According to LAK ΔSCF on r2SCAN geometries, an O atom (neighbours Ga at 1.83 Å (which has 4 O), Ga at 1.90 Å (3 O), Zn at 1.93 Å (4 O); 3.5 Å from the defect) at an O vacancy holding one H (charge -1; as H on metal; the missing O was bonded to 2 Ga and 1 Zn; nearest metals Zn at 1.6 Å, Ga at 1.8 Å, Ga at 1.9 Å, Zn at 3.2 Å and In at 3.3 Å) in am-InGaZnO4 (remark: not checked against measurements; a learned potential made the glass; it may ionize in a larger cell; metals trap two of the electrons, and in HSE06 such forms are almost never as stable as charge +1; without the cell's charged background, about 0.2 eV higher per unit of positive charge) has an O 1s binding energy relative to the average for oxygen in the defect-free film of -0.23 eV.